mBEEF gives CaYIr4 [F-43m] a density of states within about 0.2 eV of the Fermi level of 0.882 states/eV per atom.

PBEsol+DMFT gives SnIn2Rh2 [No. 164] a largest lasting moment of a d shell in the paramagnet of 0.028 μB, a largest instantaneous moment of a d shell of 1.133 μB and a mass enhancement of the quasiparticles of 1.076.

DFT (PBEsol) gives CsHO [No. 36] (on the lattice of FrHO) a lowest optical phonon at the zone centre (negative if imaginary) of 52.09 cm⁻¹, a mean electronic relative permittivity of 3.005 and a long-wavelength refractive index (mean over directions) of 1.734.

r2SCAN meta-GGA gives Ga3InZn2O8 [No. 166] (remark: without LO-TO splitting) a highest zone-center phonon of 675 cm⁻¹.

optPBE-vdW gives Sb4Se3 [No. 166] (-2% uniaxial strain along [1-100]) an energy relative to the unstrained cell of 2.040 meV/atom and a uniaxial stress, positive in tension of -1.064 GPa.

MACE-MPA-0 (machine-learned potential) predicts that Hg2Pb4S3Se3 [No. 12] has a volume of 26.7 Å³ per atom.

HSE06+D3(BJ) predicts that Ge2STeSe2 [No. 8] (remark: doubtful) has a hole mass (harmonic mean over directions) of 0.528 m_e.

HSE06+BSE predicts that GaSnTlF6 [No. 143] has a binding energy of the lowest direct exciton of 0.837 eV, an energy of the lowest bright exciton of 4.643 eV and a refractive index at 589 nm with excitons of 1.906.

DFT (PBEsol) predicts that CoIr5 [No. 123] has a density of states within about 0.4 eV of the Fermi level of 1.048 states/eV per atom, a spin polarisation near the Fermi level of -5.57 %, a highest zone-centre vibration of the computed cell of 256.0 cm⁻¹ and a largest spin moment on one atom of 1.230 μB.

DFT (PBEsol) predicts that NbCu [Cmcm] (on the lattice of NbIr) has a mean distance to the nearest neighbour of 2.665 Å and a mean distance from the Cu site to its 11 nearest neighbours of 2.760 Å.

HSE06 hybrid DFT predicts that Ag2LaSrSb2 [No. 164] has a density of states within about 0.2 eV of the Fermi level of 0.312 states/eV per atom.

LDA+U predicts that CdMnFr2BrCl5 [No. 8] has a largest spin moment on one atom of 4.602 μB.

HSE06 hybrid DFT predicts that half-Heusler PtTiGe (+1% uniaxial strain along [001]) has a calculated smallest direct gap of 2.579 eV, an energy relative to the unstrained cell of 0.748 meV/atom and a uniaxial stress, positive in tension of 1.294 GPa.

RPA@r2SCAN predicts that infinite-layer CuSrO2 has a formation energy of -1.91 eV per atom.

r2SCAN+rVV10 gives Ti6SeO5 [No. 189] (-1% biaxial strain in the (10-10) plane) an energy relative to the unstrained cell of 3.069 meV/atom and a mean in-plane stress, positive in tension of -4.698 GPa.

RPA@r2SCAN gives Ti2TaZrGe2 [No. 99] a formation energy of -0.61 eV per atom.

LAK predicts that MnLiCsTe2 [No. 119] (remark: not the ground state; doubtful: it includes the strain energy of another functional's geometry) has a formation energy of -1.06 eV per atom.

BLYP predicts that Zn4Sr2Ba2Si3Ge [No. 107] (remark: doubtful) has a density of states within about 0.4 eV of the Fermi level of 0.199 states/eV per atom.

r2SCAN meta-GGA gives B-type Sc2O3 (+1.5% uniaxial strain along [001]) an energy relative to the unstrained cell of 2.386 meV/atom and a uniaxial stress, positive in tension of 4.545 GPa.

HSE06 hybrid DFT gives Tl3Y2AcTe6 [No. 12] a volume of 36.8 Å³ per atom.

HSE06 hybrid DFT predicts that Au2Ag4NaRbS4 [No. 12] (remark: doubtful: the cell and its end members may not have kept one structure) has an energy of mixing from RbAg2AuS2 and NaAg2AuS2 in the C2/m structure of 7.681 meV/atom.

r2SCAN meta-GGA gives Ni2YSiAs [No. 42] a lattice constant a of 5.595 Å, a lattice constant b of 5.606 Å, a lattice constant c of 9.710 Å, a density of 6.745 g/cm³, a mean distance to the nearest neighbour of 2.441 Å and a mean distance from As to its 5 nearest neighbours of 2.386 Å.

PET-OMat-S (machine-learned potential) gives IrRu2Si3 [No. 123] a formation energy of -0.50 eV per atom.

DFT (PBEsol) predicts that PbHgSe [No. 156] (on the lattice of HgSnSe) (remark: doubtful: differences from other cells or methods may come from unequal k-meshes, smearings or other settings) has a lowest optical phonon at the zone centre (negative if imaginary) of 71.64 cm⁻¹.